Simulation summary

At the HISS level, a two-Hf-backed O dangling-bond trap near the amorphous HfO$_{2}$/single-layer WS$_{2}$ interface (depth in a-HfO$_{2}$ = 1.5 Å, relative to interface 2) (remark: one site in one model; a metastable level in HSE06; the same calculation in HSE06 missed its lab check) shows a thermodynamic charge transition level ε(+1/0) relative to the valence band maximum of monolayer WS$_{2}$ of 0.17 eV and a thermodynamic charge transition level ε(0/-1) relative to the valence band maximum of monolayer WS$_{2}$ of 0.19 eV.